Calculated properties

YbOs2Al10 in Cmcm
functional: r2SCAN
N(E_F) with SOC: 0.63 per eV per atom

AlPt2Y6 in #71
functional: r2SCAN
N(E_F) with SOC: 0.70 per eV per atom
SOC-corrected cohesive energy: 5.02 eV per atom

CuPtSc in #63
functional: r2SCAN
N(E_F) with SOC: 0.42 per eV per atom
SOC-corrected cohesive energy: 5.15 eV per atom

SnMn2Sc6 in #71
functional: r2SCAN
N(E_F) with SOC: 0.89 per eV per atom

MoTaZr2 in #99
functional: r2SCAN
N(E_F) with SOC: 1.18 per eV per atom

Zn3Ni2Hf in #191
functional: r2SCAN
N(E_F) with SOC: 0.69 per eV per atom
SOC-corrected cohesive energy: 3.58 eV per atom

In5ZnHf6 in #65
functional: r2SCAN
N(E_F) with SOC: 0.61 per eV per atom

Ga7Pt4La3 in #12
functional: r2SCAN
N(E_F) with SOC: 0.48 per eV per atom

AuSc3Si3 in #12
functional: r2SCAN
N(E_F) with SOC: 0.44 per eV per atom

ZrHfCTe in #164
functional: r2SCAN
N(E_F) with SOC: 0.20 per eV per atom

In6SnBi in P4/mmm
functional: r2SCAN
N(E_F) with SOC: 0.45 per eV per atom

Pt2SrBa2 in #127
functional: r2SCAN
N(E_F) with SOC: 0.30 per eV per atom

AcLa3H8 in #221
functional: r2SCAN
N(E_F) with SOC: 0.30 per eV per atom

W3Nb4 in #166
functional: r2SCAN
N(E_F) with SOC: 0.81 per eV per atom
SOC-corrected cohesive energy: 6.92 eV per atom

Ta2TiSb in #131
functional: r2SCAN
N(E_F) with SOC: 1.00 per eV per atom

ordered PdSn0.75Ge0.25 in #6
functional: r2SCAN
N(E_F) with SOC: 0.27 per eV per atom

PtCo3Zr2 in #166
functional: r2SCAN
N(E_F) with SOC: 0.74 per eV per atom
SOC-corrected cohesive energy: 5.50 eV per atom

AuCoSe2 in #11
functional: r2SCAN
N(E_F) with SOC: 0.09 per eV per atom

Al4ZnNi2Hf in #139
functional: r2SCAN
N(E_F) with SOC: 0.38 per eV per atom
SOC-corrected cohesive energy: 4.40 eV per atom

PtLa5Se4 in #139
functional: r²SCAN+rVV10
N(E_F) with SOC: 0.54 per eV per atom

FeCrTa2 in #63
functional: r2SCAN
N(E_F) with SOC: 0.86 per eV per atom
SOC-corrected cohesive energy: 5.70 eV per atom

Hf2Rh2Au in P4/mbm
functional: r2SCAN
N(E_F) with SOC: 0.64 per eV per atom

Sn13Ir4Nd3 in #223
functional: r2SCAN
N(E_F) with SOC: 0.35 per eV per atom

ordered Ni3Sn0.5Ge0.5 in #123
functional: r2SCAN
N(E_F) with SOC: 0.51 per eV per atom